a (001) superlattice of perovskite CaTiO3 and CaHfO3, 1 and 1 cation planes in turn, stress-free by r2SCAN+rVV10 (remark: not checked against measurements) => energy with respect to 0.5 CaTiO3 + 0.5 CaHfO3 in their perovskite phases 64.1 meV per formula unit